DFT results

crystal  space group  case  experimental value  method  result
Pb<sub>3</sub>O<sub>4</sub>  Pbam, orthorhombic  [100] axis strained by +1%, remaining dimensions unchanged  -  optB88-vdW  hole effective mass m<sub>h</sub>* harmonically averaged over directions 0.591 m_e
Na<sub>2</sub>ZnSiS<sub>4</sub>  I-4, tetragonal  at a pressure of 2 GPa  -  HSE06  average volume per atom 21.1 Å3/atom
C8H6IN  P-1  -  -  LDA  calculated minimum vertical band gap 3.128 eV
V<sub>3</sub>Al  Pm-3n, cubic  -  a = 4.85 Å (A15)  r²SCAN  lattice parameter a 4.783 Å; density ρ 5.458 g cm⁻³; mean nearest-neighbour distance 2.462 Å